Calculated properties

DFT (r2SCAN) predicts that an O atom (bonded to 3 In; to 4 In without the defect; 1.90 Å from the defect) at an O vacancy (charge 0; the missing O was bonded to 3 In; nearest metals In at 1.9 Å, In at 2.0 Å, In at 2.3 Å, In at 2.5 Å and In at 3.4 Å) in amorphous In2O3 (remark: such values missed their lab check; a learned potential made the glass; it may ionize in a larger cell; includes a lasting rearrangement of the glass) has a NQCC C_Q for ¹⁷O of 4.93 MHz and a η (EFG) of 0.16.
rev-vdW-DF2 predicts that Ru(CH3NC(CH3)NCH2) adsorbed on Al/Ru-terminated RuAl(110) has an adsorbate net charge from Bader charge analysis of -1.12 e, a work function shift on adsorption at 1 adsorbate per 1.01 nm² of -1.43 eV and a highest-frequency harmonic mode of the adsorbate of 3067 cm-1.
HSE06 ΔSCF on r²SCAN+rVV10 geometries predicts that a Si atom (bonded to 3 Cl and Si; one of 2 alike) of intact adsorbed Si2Cl6 on bare anatase TiO2(101) (coverage 0.86 per nm²) (remark: not checked against measurements; at best metastable, as a reacted form is lower) has a Si 2p3/2 binding energy shift relative to Si bonded to 3 Cl and Si in gas-phase Si₂Cl₆ of -0.37 eV.
RPBE on r²SCAN geometries predicts that substitutional bismuth on an nickel site in a-Ni₅₀Zr₅₀ (avg. over sites) (remark: the same calculation in r2SCAN missed its lab check; a learned potential made the glass; only 1 site gave a value; sites were chosen for an easy hop of the host's atom) has a ΔQ relative to Ni self-diffusion (ΔE_m − E_b, vacancy mechanism, E_b > 0 for attraction) of -0.43 eV.
HSE06-D3(BJ)//r²SCAN+rVV10 predicts that the reaction GeH3Cl(g) → GeH3* + Cl* (dissociative adsorption; the two halves go to facing atoms of two dimer rows) at whichever two nearby dimer atoms give the lowest path (bare Ge and bare Ge) on 2×1-reconstructed clean Ge(001) (2.56 nm² slab cell) (remark: not checked against measurements) has an adsorption energy of the reactant before it reacts (negative values mean binding) of -0.67 eV, an E(product) − E(separated reactants) of -1.63 eV and a product energy referenced to the separated reactants, at the energetically preferred site found of -1.99 eV.
DFT (r2SCAN) gives a nearest-neighbor S_{N}–v_{Al} pair in AlN (aluminum nitride) (net magnetization 3 μB (q = +1), 2 μB (q = 0)) (remark: the spin is unsure; from an extrapolated curve; such barriers missed their lab check, and real ones can be far lower) a height of the crossing point above the initial-state minimum in the configuration coordinate diagram, hole capture at q = 0 of 0.06 eV.
r²SCAN molecular dynamics predicts that a struck S lattice atom in WS₂ (tungsten disulfide) (2H, bonded to 3 W, 150-atom periodic cell, 0 K, lattice optimised with r2SCAN+rVV10, four-index PKA direction [-0.18 -0.82 1 0.12], 50° from the closest bond, path 0.8 Å from the W atom lying 3.9 Å ahead, E_R = 11.9 eV (single run)) has an excess potential energy over the defect-free crystal at t = 3.98 fs of 0.77 eV, an excess potential energy over the defect-free crystal at t = 5.36 fs of 1.38 eV, an excess potential energy over the defect-free crystal at t = 8.24 fs of 3.02 eV, an excess potential energy over the defect-free crystal at t = 13.16 fs of 5.73 eV, an excess potential energy over the defect-free crystal at t = 19.18 fs of 7.21 eV and an excess potential energy over the defect-free crystal at t = 26.4 fs of 7.84 eV.
r²SCAN molecular dynamics predicts that one impact of a neutral 25 eV Ar atom on Si(111):H (one H per top Si atom) after exchange of 7.8 H per nm² for F (incident along the surface normal, on a trajectory passing 1.72 Å from the F atom 1.6 Å above the top and 1.72 Å from the Si atom at the top, substrate at 0 K) (remark: the slab is thin for this impact; one trajectory, not a mean) has a max. Ar depth relative to the highest host atom (positive below, negative above) of -0.41 Å.
HSE06//r²SCAN+rVV10 predicts that rutile GeO₂(110) after surface fluorination to a terminal F coverage of 5.6/nm² and a bridging F coverage of 5.6/nm² (lateral cell area of 1.07 nm²) (remark: sensitive to the slab's thickness) has a VBM of the upper half of the slab vs. vacuum of -10.74 eV and a CBM of the slab's upper half vs. vacuum of -6.68 eV.
r²SCAN ΔSCF gives the point defect Bi_{Y} in cubic yttria in Ia3̄ (charge -2, on the Y site with 6 O at 2.25 to 2.33 Å, atom: O with 3 Y at 2.13 to 2.23 Å, 3.4 Å from the defect) (remark: such values missed their lab check) an O 1s core-electron binding energy shift (ΔCEBE) relative to the pristine lattice of -1.31 eV, an initial-state component of the oxygen 1s XPS chemical shift, referenced to the defect-free host of -1.23 eV and a final-state contribution to the O 1s core-level shift relative to the perfect crystal of -0.08 eV.
PBEsol (partly with r²SCAN force constants) + T-matrix and Boltzmann transport gives the point defect Cu_{Si} in 3C-silicon carbide (q = -1, 2 unpaired spins, without phonon-carrier scattering) (remark: the same calculation in r2SCAN missed its lab check on dopants that give free carriers; the defect's scattering is probably a little low; leaves out scattering by the defect's spin or reorientation; may not be converged in the phonon mesh; rough, as its electronic state depends on the k-points; sensitive to a small gap between the defect's levels) a k_L (300 K, defect conc. 1e17 cm⁻³) of 474 W m⁻¹ K⁻¹, a lattice thermal conductivity at 300 K for a defect concentration of 1 × 10¹⁸ cm⁻³ of 423 W m⁻¹ K⁻¹, a lattice thermal conductivity κ_l (300 K, 1e19 defects/cm³) of 279 W m⁻¹ K⁻¹ and a κ_latt(300 K) at a defect concentration of 1×10²⁰ cm⁻³ of 106 W m⁻¹ K⁻¹.
LAK on r²SCAN geometries predicts that a Zn atom (bonded to 4 O at 1.89 to 2.02 Å) in a-InGaZnO (In:Ga:Zn = 2:1:2) (quenched structure 5, no defects) (remark: such values missed their lab check; a learned potential made the glass; the sign means little, as η is near 1) has a QCC C_Q for Zn-67 of -15.9 MHz.
DFT (r2SCAN) gives the Ia-3 phase of In₂O₃ in which phosphorus substitutes for 6.25% of the indium atoms (1.9×10²¹ dopants per cm³) (periodic supercell, dopant charge state q = 0, site next to 6 O, undoped r2SCAN cell parameters, site point group 2, SOC not included) (remark: the same calculation in HSE06 missed its lab check; the host is distorted throughout the cell) a theoretical bandgap shift of the undoped host with the same number of added electrons and a uniform compensating background of -0.087 eV, an optical bandgap increase of the undoped host with as many excess electrons in a homogeneous neutralizing background of 2.270 eV, an optical effective mass of the undoped host with the same number of electrons added in a jellium background of 0.729 m0 and a bare plasma frequency ω_p of the dopant-free host with equally many electrons in jellium of 2.69 eV.
DFT (r2SCAN) gives vacancy-assisted Cd migration in Al1 Sc1 in Pm3̄m (on the Sc sublattice, in a pair with one Sc vacancy) (remark: not checked against measurements; the whole cell distorts, so it may depend on the cell's size; an upper bound; activation energies built on it missed their lab check) a migration energy for three-dimensional diffusion of 1.52 eV and a highest saddle-point energy for solute jumps, relative to the most stable solute–vacancy pair of 1.13 eV.
optB88-vdW//rev-vdW-DF2 predicts that MoBr₄* dissociation to MoBr₃* + Br* on the (110) face of Si-terminated Mo₃Si carrying 3.7 N(CH₃)₂ per nm² (simulation cell of 1.35 nm² in the surface plane) (remark: the same calculation in rev-vdW-DF2 missed its lab check on clean surfaces' barriers; the layer rearranges into a higher form than its reference, and a lower one may exist; the search may have missed a lower arrangement of the layer; any barrier to entering the layer is left out) has an E_a,app (from the gas-phase reactant) of -1.91 eV.
PBEsol on r²SCAN geometries gives interstitial Mo in amorphous ZrO₂ (E_F − E_VBM = E_g/2) (remark: not checked against measurements; a learned potential made the glass) a thermodynamically stable charge state of 4 e.
r²SCAN+rVV10 gives the etch step (*N)3SiF + Cl(g) → (*N)2SiClF + *N• (Cl• breaking the Si-N back bond, from the Si side) on amorphous Si₃N₄ with 4.3 × 10¹⁴ F/cm² and 4.3 × 10¹⁴ NH/cm² (one Si whose initial neighbour distances are F 1.58, N 1.73, N 1.77, N 1.80 Å, with the 1.80 Å bond the one that breaks, in a 1.16 nm² cell) (remark: its edge-sharing tetrahedra may be unusually reactive; one patch of a glass that a learned potential made; one site of one small amorphous model; the surface is metastable, as it has a lower form; without the halogen atom's spin-orbit coupling) a change in zero-point energy from the separated reactants to the product of 0.02 eV.
DFT (r2SCAN) predicts that C on As's site next to interstitial Li in zinc-blende GaAs in F-43m (charge 0) has an average partial charge from Bader analysis of 3 gallium atoms 2.1 Å away from the defect center of 0.76 e, an average partial charge from Bader analysis of 3 arsenic atoms 3.1 Å away from the defect center of -0.82 e, a Bader partial charge q on one gallium atom lying 3.2 Å from the defect center of 0.81 e, an average partial charge from Bader analysis of 3 gallium atoms 3.7 Å away from the defect center of 0.63 e, an average partial charge from Bader analysis of 4 arsenic atoms 4.1 Å away from the defect center of -0.67 e and an average partial charge from Bader analysis of 5 gallium atoms 5.4 Å away from the defect center of 0.66 e.
r²SCAN+rVV10//rev-vdW-DF2 predicts that the reaction Ru(Me-amd)2(CO)2* → Ru(CH3NC(CH3)NCH2)(Me-amd)(CO)2* + H* on Ru(10-15) precovered with 5.9 CO per nm² (1.69 nm² cell, Me-amd: N,N'-dimethylacetamidinate) (remark: the same calculation in rev-vdW-DF2 missed its lab check on clean surfaces' barriers; it binds differently on the clean surface) has a TS energy shift, covered minus clean surface, gas-referenced of 0.40 eV.
harmonic transition-state theory on rev-vdW-DF2 predicts that the surface reaction SiH₃N(CH₃)₂(ads) → SiH₂N(CH₃)₂(ads) + H(ads) on Co/Si-terminated CoSi(100) initially covered with PF₃ at 4.3 per nm² (simulation cell of 1.17 nm² in the surface plane) (remark: this method missed its lab check on clean surfaces' barriers; an adsorbed state may be short-lived; may be too fast, as any rise to the separated fragments isn't counted) has a log₁₀ of the forward rate constant k_f (s⁻¹) at 200 °C of 10.7, a log₁₀ of the forward rate constant k_f (s⁻¹) at 300 °C of 10.9 and a log₁₀ of the forward rate constant k_f (s⁻¹) at 400 °C of 11.0.
DFT (r2SCAN) gives a Zn atom (bonded to 4 O; 2.11 Å from the defect) at an O vacancy (charge +2; the missing O was bonded to 1 In, 1 Ga and 2 Zn; nearest metals Zn at 2.1 Å, Zn at 2.3 Å, Ga at 2.3 Å, In at 2.6 Å and Ga at 2.9 Å) in a-InGaZnO (In:Ga:Zn = 1:1:4) (remark: not checked against measurements; a learned potential made the glass; without the cell's charged background, about 0.2 eV higher per unit of positive charge; with the core hole its sign may differ) an initial-state Zn 1s core-level binding energy shift relative to the Zn average in the defect-free film of 0.92 eV and an initial-state zinc 1s core-electron binding energy minus that of the same atom without the defect of 0.49 eV.
hybrid DFT (HSE06) predicts that H_i in the interfacial region of HfO₂ on Ge(001) (0.2 Å into the Ge from interface 1, the upper (001) face of Ge against HfO2, bonded to 1 O at charge +1, bonded to 1 O at charge -1) (remark: one site in one model) has a net magnetic moment (spin only) in charge state +1 of 0.00 Bohr magnetons, a d_min of the H atom (bond to O, q = +1) of 0.964 Å and an IAO charge on the hydrogen atom (q = +1) of 0.38 e.
RPBE at r²SCAN's lattice gives a nearest-neighbor O_{P}–Sn_{In} pair in InP (indium phosphide) (charge 0, C3v symmetry, local vibrational mode: the 2nd highest of 2, in a phonon gap) (remark: its lab check passed, but had no case like this) a harmonic vibrational frequency (64-site supercell, single k-point) of 175 cm-1.
PBE0-D3(BJ)/SMD//B3LYP-D4 with 12 explicit outer waters predicts that the loss of H⁺ from [MoOF(OH)₃(H₂O)]⁻ to give [MoOF(OH)₄]²⁻ in aqueous solution (remark: the same calculation in ωB97M-V/SMD missed its lab check; the method's mean absolute error on like measurements is 2.2 log units) has an acidity constant pK_a at 25 °C of 8.4.
r²SCAN+rVV10 gives a surface Hf atom (bonded to 5 O, and to O of the adsorbate; 1.1 Å below the adsorbate-free surface's top heavy atom; one of 2 alike) beside intact adsorbed RuO4 on pristine (001) facet of m-HfO₂ (adsorbed at an areal density of 0.95/nm²) (remark: the surface is metastable, as it has a lower form; a bond of the surface opens) a smallest bond length d(Hf–O) of 1.95 Å, a longest Hf–O bond of 2.31 Å and a r(Hf_surf–O_ads) of 2.20 Å.
RPBE//r²SCAN+rVV10 gives the ligand transfer O* + BF3 → O-BF2* + F*, which hands F to a top Al atom (originally bonded to 3 O) on bare (0001) surface of α-Al₂O₃ (lateral cell area of 1.37 nm²) (remark: not checked against measurements; other bonds change too) an energy barrier for the back reaction of 0.84 eV.
hybrid DFT (HSE06) gives a nearest-neighbor F_{N}–Mn_{Ga} pair in GaN (gallium nitride) (charge +2, spin 2, about Cs symmetry, nucleus: Mn with 3 N at 1.90 to 1.92 Å and 1 F at 2.29 Å, part of the defect and with the most spin) (remark: not checked against measurements) a nuclear quadrupole coupling constant of ⁵⁵Mn of -82.3 MHz and a quadrupole asymmetry parameter of 0.68.
optB88-vdW//rev-vdW-DF2 gives CH₃O(ads) → CH₃(ads) + O(ads) on tetragonal MoSi₂(110) (Mo/Si termination) (remark: the same calculation in rev-vdW-DF2 missed its lab check) an activation energy (E_a) relative to the adsorbed reactant state of 1.24 eV.
DFT-PBEsol gives Mo(Be) Σ3 (111)/[11̄0] symmetric tilt grain boundary, bcc Mo host with Be at the boundary (1 solute atom per 0.69 nm²) (remark: only its sign in r2SCAN was checked against measurements) a Rice-Wang embrittlement energy per solute atom, signed negative for embrittlers and positive for cohesion enhancers, solute at its lowest-energy site on either fracture surface of 0.31 eV.
DFT (r2SCAN) gives P on Si's site next to a vacancy of Zr in ZrSiO4 in I41/amd (charge -1) an average partial charge from Bader analysis of 2 oxygen atoms 1.4 Å away from the defect center of -1.46 e, an average partial charge from Bader analysis of 2 oxygen atoms 2.5 Å away from the defect center of -1.43 e, an average partial charge from Bader analysis of 2 oxygen atoms 2.8 Å away from the defect center of -1.48 e, a Bader charge of one O atom 2.9 Å from the defect center (lower value of the 2 types at that distance) of -1.43 e, a q_Bader(O) for one atom 2.9 Å from the defect center (higher of 2 distinct values at this distance) of -0.79 e and a Bader partial charge q on one zirconium atom lying 3.3 Å from the defect center of 2.75 e.
r²SCAN on HSE06 geometries predicts that a nearest-neighbor C_{B}–C_{N} pair in h-boron nitride in P6₃/mmc (at the measured lattice, charge -1, spin 1/2, about C2v symmetry, nucleus: B with 3 N at 1.44 to 1.45 Å, 2.49 Å from the atom with the most spin, mean of 2 alike) (remark: in a test radical the isotropic part was over 25% off the all-electron value) has an a_iso(¹¹B) of 5.90 MHz and a dipolar hyperfine coupling T of ¹¹B (A∥ = a_iso + 2T) of 2.34 MHz.
CCSD(T)//ωB97X-D3(BJ) predicts that the gas-phase dissociative electron attachment e⁻ + Ir(dmae) → Ir + dmae⁻ (dmae: 2-dimethylaminoethoxo) (remark: not checked against measurements) has a 0 K thermochemical threshold energy of 1.82 eV.